First-principles data

Calculations on the reaction O-La(iPrCp)2* + H2O → O-La(iPrCp)(OH)* + iPrCpH (co-reactant's ligand exchange; following O-H* + La(iPrCp)3 → O-La(iPrCp)2* + iPrCpH; the grafted La is bonded to one O and two OH of the surface) on hydroxylated hexagonal La₂O₃(0001) surface with 10.0 OH/nm² (1.20 nm² surface cell) with ωB97M-V//r2SCAN+rVV10 (remark: r2SCAN+rVV10 missed its lab check on barriers; the barrier may be largely the molecule's release from another site; the path ends above the lowest product, and the step's own rise may be far lower) yield an overall activation energy, largest rise from any state to a later one, with desorption included of 1.75 eV.
With PBEsol on r2SCAN geometries, we obtain for rhodium at an interstitial site in trigonal Ta₂C (P3̄m1, No. 164) (remark: not checked against measurements) a solution energy of Rh relative to bulk Rh of 4.92 eV.
With r2SCAN-D4/SMD//B3LYP-D4 with no outer waters, we obtain for the solution-phase equilibrium C₂H₄NO₂⁻ + [Cr(C₂H₄NO₂)(H₂O)₄]²⁺ ⇌ [Cr(C₂H₄NO₂)₂(H₂O)₂]⁺ + 2 H₂O (solvent: water) (ligand, in any protonation state: glycinate) (remark: the same calculation in ωB97M-V/SMD missed its lab check; the method's mean absolute error on like measurements is 10.1 log units) a log10 of the association constant at 25 °C of 19.7.
With binary-encounter-Bethe (BEB) theory on G0W0 levels//ωB97X-D3(BJ), we obtain for gaseous Ni(MeCp)F (name: fluoro(methylcyclopentadienyl)nickel) (remark: not checked against measurements) an electron-impact ionization rate constant (Maxwellian EEDF, T_e = 2 eV) of 4.1e-16 m³/s, an electron-impact ionization rate constant (Maxwellian EEDF, T_e = 3 eV) of 3.2e-15 m³/s, an electron-impact ionization rate constant (Maxwellian EEDF, T_e = 5 eV) of 2.1e-14 m³/s and an electron-impact ionization rate constant (Maxwellian EEDF, T_e = 10 eV) of 1.1e-13 m³/s.
With HISS, we obtain for P on Si's site in ZrSiO4 (I41/amd) (net spin 0 μB at charge +1 and 1 μB at charge 0) (remark: one charge is never the lowest (negative U); this method missed its lab check) a (+1/0) CTL above the VBM of 6.54 eV and a (+1/0) CTL below the CBM of 0.88 eV.
With r2SCAN+rVV10, we obtain for a substrate-free GeO₂ film (tetragonal rutile, P42/mnm) with (101) orientation and 6 layers of cations (2×1 slab, coverage of 2 HF per 46 Å² on each face) (remark: not checked against measurements) a surface formation energy (mean of both faces, relative to the crystal and free HF at 0 K) of 0.59 J m-2, a ΔE vs. bulk rutile (P42/mnm) + free HF at 0 K of 141.2 meV per cation and an E_ads per HF on the clean slab (negative if exothermic) of -2.137 eV.
With HISS, we obtain for O_i in low-density a-InGaZnO₄ (ρ = 5.53 g/cm³) (where, in charge state 0, a peroxide bond joins an O lying 1.96 Å from Zn and 2.13 Å from In to an O lying 2.18, 2.24 and 2.33 Å from three In atoms) (remark: a learned potential made the glass; not checked against measurements, and a related check on crystals missed; a single hole may be bound too weakly; one site in one model; includes a lasting rearrangement of the glass) a (0/-1) CTL below the CBM of 0.82 eV, a (-1/-2) CTL below the CBM of 1.73 eV, a (0/-1) CTL above the VBM of 2.62 eV and a (-1/-2) CTL above the VBM of 1.71 eV.
Calculations on the etch step (*N)2(*NH)Ge(NH2) + HCl(g) → (*N)2(*NH)GeCl + NH3(g) (HCl replacing NH2; Ge in place of the reacting Si atom) on (0001) surface of β-Si₃N₄ terminated by NH₂ (6.0 nm⁻²) and NH (6.0 nm⁻²) (1.50 nm² surface cell) with rev-vdW-DF2//r2SCAN+rVV10 (remark: not checked against measurements; a proton is already shared or passed in the adsorbed state) yield a binding energy of the reactant to the surface (negative if bound) of -1.01 eV.
With LAK on r2SCAN geometries, we obtain for C2/m β-Ga₂O₃ with 4.17% Te-for-Ga substitution (1.6×10²¹ dopants per cm³) (charge-neutral periodic doping, site bonded to 6 oxygen atoms, cell fixed to the undoped r2SCAN lattice, dopant site symmetry m, no spin-orbit interaction) (remark: not checked against measurements; another form is close in energy, and other methods may prefer it; the conduction band edge is ill-defined) a spin-down (minority) shift on doping of the lowest branch of the split conduction band edge of -2.110 eV, a minority-spin CB edge spectral weight in the lowest split component of 23 %, a ΔE_CBM (doped − undoped, 2nd-lowest sublevel, minority spin) of 0.392 eV and a minority-spin spectral weight of the second-lowest level of the split conduction band edge of 74 %.
With r²SCAN, we obtain for vacancy-mediated migration of iron in tetragonal AlTiN₂ (I4₁/amd, No. 141) (ordered-alloy cell, substitutional defect at N as a complex with a N monovacancy) (remark: this method missed its lab check; a lower path may be missing) an E_a for diffusion at constant c_v of 2.31 eV.
Calculations on the reaction HI* → H* + I* on Al-terminated γ-TiAl(110) precovered with 7.3 I per nm² (surface cell area 1.37 nm²) with harmonic transition-state theory on RPBE//rev-vdW-DF2 (remark: the layer has a lower arrangement that the search missed; the surface itself rearranges; counts from the reactant's rearranged layer; the search may have missed a lower arrangement of the layer; may include a further rebuilding of the surface) yield a log₁₀ of the reaction probability per gas-surface collision at 300 °C, without blocking by the layer of -10.3.
With r2SCAN ΔSCF on r2SCAN+rVV10 geometries, we obtain for an I atom (bonded to Hf) of intact adsorbed HfI4 on clean monoclinic ZrO₂(1̄11) surface (coverage = 0.75/nm2) (remark: not checked against measurements) an I 3d5/2 binding energy shift relative to I bonded to Hf in gas-phase HfI₄ of -2.42 eV, an initial-state contribution to the I 3d5/2 core-level shift relative to I bonded to Hf in gas-phase HfI₄ of -1.43 eV and an I 3d5/2 core-level shift minus its initial-state part, relative to I bonded to Hf in gas-phase HfI₄ of -0.99 eV.
Calculations on Co diffusion along the coincidence interface of Ir(111) with Ti-terminated TiN(111) (matched at 16:13 surface cells, rotated by 13.9°, TiN strained by 0.8% and 0.8%) with RPBE (remark: the same calculation in r2SCAN missed its lab check; an idealized interface) yield an energy of substitutional Co relative to the lowest-energy Co configuration there of 0.00 eV and a relative energy of the substitutional Co–vacancy pair on Ir sites, referenced to the most stable Co state there of 1.24 eV.
Calculations on gaseous BH3(NH3) (name: amminetrihydridoboron) with binary-encounter-Bethe (BEB) theory on G0W0 levels//ωB97X-D3(BJ) (remark: this method missed its lab check) yield a total electron ionization (EI) cross-section maximum of 6.77 Å².
Calculations on the recoil ejection of Hf from the surface of monoclinic HfO₂(001) hydroxylated with 7.6 bridging OH/nm² (Hf knocked outward at 0° to the surface normal, starting 1.70 Å below the highest atom, 6 Hf-O bonds to the substrate, 1.06 nm² supercell at 0 K) with r2SCAN molecular dynamics (remark: not checked against measurements; may be off, as the trajectory didn't conserve energy well; it passes close to another atom) yield a threshold energy for recoil ejection of Hf in the form of HfO(OH)₂ of 12.3 eV.
Calculations on an O atom (bonded to 1 Ga and 3 Zn; 3.72 Å from the defect) at an O vacancy holding two H (charge 0; as two H on metals; the missing O was bonded to 1 Ga and 3 Zn; nearest metals Ga at 1.7 Å, Zn at 2.2 Å, Zn at 2.4 Å, Zn at 2.5 Å and Zn at 3.3 Å) in amorphous oxide of Ga and Zn in the atomic ratio 1:2 with r²SCAN (remark: not checked against measurements; a learned potential made the glass; includes a lasting rearrangement of the glass; with the core hole its sign may differ) yield an initial-state oxygen 1s core-electron binding energy minus its mean value in the film without defects of 0.33 eV and an O 1s binding energy shift in the initial-state approximation, relative to the same atom without the defect of 0.04 eV.
With r²SCAN, we obtain for the 11 non-hydroxyl O atoms (those within 4 Å of the defect) at interstitial H (charge -1; as a hydroxyl; nearest metals Ga at 2.4 Å, Ga at 2.5 Å, Ga at 2.6 Å, Ga at 3.1 Å and Ga at 3.2 Å) in amorphous oxide of Ga and Zn in the atomic ratio 5:1 (remark: not checked against measurements; a learned potential made the glass; metals trap two of the electrons; includes a lasting rearrangement of the glass; without the cell's charged background, about 0.2 eV higher per unit of positive charge) an average initial-state O 1s core-level binding energy shift relative to the same atoms in the defect-free structure of 0.11 eV.
Calculations on migration of the Hf_Y–V_Y pair in cubic Y₂O₃ (path: the lowest for long-range travel, charge -2) with PBEsol (remark: a rival form or path lies close; not checked against measurements) yield a lowest principal value of the migration dipole tensor, P_saddle − ⟨P_ground⟩ with the ground state averaged over its orientations (positive when it dilates the lattice) of -4.7 eV, an intermediate principal value of the saddle-point elastic dipole tensor relative to the orientation-averaged ground state (positive = expansive) of 6.5 eV and a highest principal value of the activation elastic dipole tensor (saddle point minus orientation-averaged ground state, positive for expansion) of 15.7 eV.
With harmonic transition-state theory on r2SCAN+rVV10//rev-vdW-DF2, we obtain for the decomposition of surface-bound SiHCl₃ to surface-bound SiCl₃ and H on Si-terminated IrSi(011) (b < a < c) bearing an F precoverage of 5.1 per nm² (surface cell area 1.57 nm²) (remark: the same calculation in rev-vdW-DF2 missed its lab check on clean surfaces' barriers; any barrier to entering the layer is left out; may be too fast, as any rise to the separated fragments isn't counted) a log₁₀ of the reaction probability per gas-surface collision at 300 °C, without blocking by the layer of -2.3.
Calculations on silver on the silicon site in 4H-SiC (4H polytype, charge -1, spin 1, on the hexagonal site of Si, about C3v symmetry, nucleus: C with 3 Si at 1.83 to 1.84 Å and 1 Ag at 2.14 Å, with the most spin, mean of 3 alike) with PBEsol on HSE06 geometries yield an A_iso(¹³C) of 14.5 MHz, a b(¹³C) (where A∥ = a + 2b) of 14.2 MHz and a spin density integrated over the atom's Voronoi cell of 0.325 electrons.
Calculations on a nitrogen-on-oxygen antisite in sinoite (Si₂N₂O) (net magnetization 1 μB (q = 0), 0 μB (q = -1)) with DD-r2SCAN + one-dimensional multiphonon theory with HSE06 coupling (remark: from an extrapolated curve; other routes probably dominate; such values missed their lab check badly, and real capture can be far faster) yield a hole trapping cross-section at 300 K, direct multiphonon mechanism, trap charge -1 before capture of 1.6e-18 cm².
With transition-state theory on ωB97M-V//r2SCAN+rVV10, we obtain for the reaction GaCl(g) + H* → GaHCl* (insertion in a surface bond) at a surface Al atom on hydrogen-covered AlN(0001) (three-quarters of the surface atoms H-terminated, A = 1.00 nm² per cell) (remark: not checked against measurements; a lower path may exist; other bonds change too) a log10 of the number of barrier crossings per second per free site from the gas at 1 Torr, 1100 °C of 0.4, a log10 of the number of barrier crossings per second per free site from the gas at 1 Torr, 1350 °C of 0.7 and a log10 of the number of barrier crossings per second per free site from the gas at 1 Torr, 1600 °C of 0.9.
With LAK on r2SCAN geometries, we obtain for an O atom (bonded to 1 In, 1 Ga and 1 Zn; to 2 In, 1 Ga and 1 Zn without the defect; 3.50 Å from the defect) at interstitial H (charge -1; as a hydroxyl; nearest metals Zn at 2.5 Å, Zn at 2.8 Å, In at 2.8 Å, In at 2.8 Å and Zn at 2.8 Å) in amorphous oxide with a metal composition of In:Ga:Zn = 5:1:3 (remark: such values missed their lab check; a learned potential made the glass; it may ionize in a larger cell; metals trap two of the electrons, and in HSE06 such forms are almost never as stable as charge +1; includes a lasting rearrangement of the glass) a ¹⁷O quadrupolar coupling constant C_Q of 2.82 MHz.
With PBE0-D3(BJ) on r2SCAN+rVV10 geometries, we obtain for the reaction B-O + CH3OH → B-OCH3 + H-O of one molecule with one B-O bond in borophosphosilicate glass (BPSG) with 3 B and 2 P atoms per 14 Si atoms (Si₂₈B₆P₄O₇₅ cell) (attack at B 3-fold coordinated by O, leaving O linked to 1 B and 1 Si with a 155° bond angle, one 1.35 Å bond chosen for low product energy) (remark: the glass is a bond-switching model; a higher saddle may lie on the way) a calculated transition-state band gap at Γ of 7.40 eV.